First-principles data

InGaZnO4 in the amorphous state, O atom (bonded to 1 In and 2 Ga; 3.11 Å from the defect) at interstitial H (charge -1; as H on metal; nearest metals Ga at 1.6 Å, Zn at 2.9 Å, Ga at 3.2 Å, In at 3.2 Å and Ga at 3.3 Å) by r2SCAN meta-GGA (remark: not checked against measurements; a learned potential made the glass; usually not the lowest form at this charge; without the cell's charged background, about 0.2 eV higher per unit of positive charge; with the core hole its sign may differ) => initial-state ΔBE(O 1s) vs. the O mean in the defect-free film -0.63 eV, change in the atom's initial-state O 1s binding energy on introducing the defect -0.06 eV
pristine Cu(111), ordered monolayer of the alcohol C8H18O (R-OH → RO* + ½ H2, R = octyl), 3.64 molecules per nm², 1 per cell by optB88-vdW on rev-vdW-DF2 geometries (remark: not checked against measurements; noisy by about 0.05 eV) => bare-surface work function Φ0 5.08 eV
AbA-BcB-CbC-stacked WSe2/MoSe2/WSe2 heterotrilayer (bottom layer first), sites lettered from the bottom, anions in capitals, strained to a common lattice by DFT-LDA (remark: not checked against measurements) => a-axis lattice constant 3.250 angstrom, potential step (top vacuum minus bottom vacuum) -67.6 mV, P_2D (out of plane, positive upward) -0.599 pC/m
Ir(111) with 1.0 O per nm² on its terrace, etch step *IrO2 + *O → IrO3(g) (the Ir is an adatom, and takes O from the terrace), 1.02 nm² cell by RPBE//r2SCAN+rVV10 (remark: not checked against measurements; a higher saddle may lie on the way) => barrier height 1.04 eV, energy barrier of the back reaction from the adsorbed products 0.13 eV
In4AsP3 (P-43m), zinc in an interstitial position (Zn_i), an ordered alloy by r2SCAN+rVV10 (remark: a lower state may be missing; the spin is unsure) => unpaired electron count at charge +2 0.0, unpaired electron count at charge +1 1, m_loc(Zn), q = +1, PAW-sphere projection 0.18 μB
Na2Si2O5 in the amorphous state, reaction Na-O + H2O → Na-OH + H-O of one molecule with one Na-O bond, at one 2.33 Å bond picked as typical, with the attacked Na bonded to 5 O, and the leaving O to 1 Si and 3 Na at angles of 94°, 101° and 113° to the bond by r2SCAN+rVV10 (remark: a learned potential made the glass; other bonds change too; the attacked bond doesn't fully break) => zero-point energy (ZPE) contribution to the transition state energy, referenced to the isolated molecule and the empty glass 0.09 eV, zero-point energy correction to the reaction energy (relative to the free gas and the empty glass) 0.12 eV
the reaction CH3CHCH2* → CH3CHCH* + H* on Al-terminated γ-TiAl(110) by rev-vdW-DF2 (remark: this method missed its lab check) => activation energy from the adsorbed reactant 0.52 eV, TS energy vs. gas-phase reactant 0.11 eV
SiFCH3 adsorbed on Si-terminated CoSi2(111) by r2SCAN+rVV10//rev-vdW-DF2 (remark: the same calculation in rev-vdW-DF2 missed its lab check) => ΔE_form (ref. CH4(g), SiH4(g), HF(g), H2(g)) -2.04 eV